{"formula": "TiCoNi2Al2(010) slab", "sg": "No. 65", "case": "thickness t = 6.2 Å", "xc": "vdW-DF2", "work function [eV]": 4.79}
{"formula": "Sr3Ca4", "case": "(101) surface slab, approximately 9 Å thick, {710} in cubic notation", "xc": "rev-vdW-DF2", "work function [eV]": 2.60}
{"formula": "ordered Ge0.4Si0.6C", "case": "atomically thin sheet", "xc": "DFT-r2SCAN", "remark": "doubtful", "work function [eV]": 4.64}
{"formula": "NbPd4(100) slab", "sg": "No. 87", "case": "thickness t = 6.2 Å", "xc": "WC", "work function [eV]": 4.29}
{"formula": "AgF2 (silver difluoride)", "sg": "No. 60", "case": "(010) surface plane, thickness t = 15.9 Å", "xc": "DFT-r2SCAN", "remark": "doubtful", "work function [eV]": 7.41}
{"formula": "GaBNP", "case": "neutral Ga vacancy in a sheet, 32-atom cell", "xc": "DFT-PBEsol", "remark": "doubtful", "work function [eV]": 5.54}
{"formula": "Co4AgAl5(110) slab", "sg": "No. 123", "case": "thickness t = 4.0 Å", "xc": "DFT-r2SCAN", "work function [eV]": 4.76}
{"formula": "Ni5Al3", "sg": "Pbam", "case": "(100) surface, 7.4 Å film", "xc": "DFT-HSE06", "work function [eV]": 4.37}
{"formula": "NbMo8", "sg": "I4/mmm", "case": "(110) surface, 13.3 Å film", "xc": "DFT-HSE06", "work function [eV]": 4.53}
{"formula": "ScGeTe3", "sg": "No. 11", "case": "atomically thin sheet, 2 layers thick", "xc": "r2SCAN+rVV10", "work function [eV]": 5.49}
{"formula": "TaRu2Fe(110) slab", "sg": "No. 225", "case": "thickness t = 6.5 Å", "xc": "PBEsol+SOC", "work function [eV]": 4.82}
{"formula": "ScPtGaAl(110) slab", "sg": "No. 36", "case": "thickness t = 11.5 Å", "xc": "DFT-r2SCAN", "work function [eV]": 3.38}
{"formula": "TaVW4(110) slab", "sg": "No. 123", "case": "thickness t = 6.7 Å", "xc": "DFT-PBEsol", "work function [eV]": 4.90}
{"formula": "Sc5Rh6Ga", "sg": "Immm", "case": "(001) surface, 6.7 Å film", "xc": "r2SCAN+SOC", "work function [eV]": 4.20}
{"formula": "Ti2FeIr", "sg": "Fm-3m", "case": "(110) surface, 8.5 Å film", "xc": "rMS-RPBEl", "remark": "doubtful", "work function [eV]": 4.26}
{"formula": "AuZn5(010) slab", "sg": "No. 11", "case": "thickness t = 12.0 Å", "xc": "HSE12s", "work function [eV]": 3.91}
{"formula": "Ti2NbC2N(100) slab", "sg": "No. 107", "case": "thickness t = 9.2 Å", "xc": "r2SCAN+rVV10", "work function [eV]": 3.62}
{"formula": "TiNbCAs(11-20) slab", "sg": "No. 164", "case": "thickness t = 4.9 Å", "xc": "DFT-HSE06", "work function [eV]": 4.14}
{"formula": "MgLa2P2", "case": "(100) surface slab, thickness ≈ 12 Å, indices referred to the ordered cell, Sm substituted for the outermost La", "xc": "DFT-PBEsol", "work function [eV]": 2.99}
{"formula": "Nb4AlC2P(11-20) slab", "sg": "No. 187", "case": "thickness t = 4.8 Å", "xc": "DFT-HSE06", "work function [eV]": 3.93}
{"formula": "Y4Ge2N(001) slab", "sg": "No. 139", "case": "thickness t = 15.1 Å", "xc": "DFT-PBEsol", "work function [eV]": 2.93}
{"formula": "Ca5Mg(11-20) slab", "sg": "No. 187", "case": "thickness t = 5.7 Å", "xc": "DFT-PBEsol", "work function [eV]": 2.85}
{"formula": "Sc2Zn2Al(100) slab", "sg": "No. 127", "case": "thickness t = 13.4 Å", "xc": "DFT-r2SCAN", "work function [eV]": 3.25}
{"formula": "AuAg4(10-11) slab", "sg": "No. 166", "case": "thickness t = 9.9 Å", "xc": "DFT-r2SCAN", "work function [eV]": 4.32}
{"formula": "Au2GaSn2", "sg": "Cmc21", "case": "(010) surface, 13.0 Å film", "xc": "DFT-PBEsol", "work function [eV]": 4.19}
{"formula": "MgYHgTl(110) slab", "sg": "No. 216", "case": "thickness t = 10.2 Å", "xc": "DFT-HSE06", "work function [eV]": 3.96}
{"formula": "Ba3Pd2Ga2", "sg": "Immm", "case": "(100) surface, 10.9 Å film", "xc": "DFT-PBEsol", "work function [eV]": 2.72}
{"formula": "TaGa2Al", "case": "(100) surface slab, approximately 11 Å in thickness, {110}-oriented in the parent tetragonal frame, indium in place of the outermost aluminum", "xc": "DFT-r2SCAN", "work function [eV]": 4.31}
{"formula": "ScZn2Ga2(100) slab", "sg": "No. 139", "case": "thickness t = 3.9 Å", "xc": "DFT-PBEsol", "work function [eV]": 4.20}
{"formula": "beta-TiCu4(001) slab", "case": "thickness t = 19.2 Å", "xc": "BEEF-vdW", "work function [eV]": 4.92}
{"formula": "CoPd4Al5(110) slab", "sg": "No. 123", "case": "thickness t = 6.3 Å", "xc": "DFT-HSE06", "remark": "doubtful", "work function [eV]": 4.83}
{"formula": "AlSnS2", "sg": "R-3m", "case": "(11-20) surface, 8.6 Å film", "xc": "DFT-PBEsol", "work function [eV]": 5.23}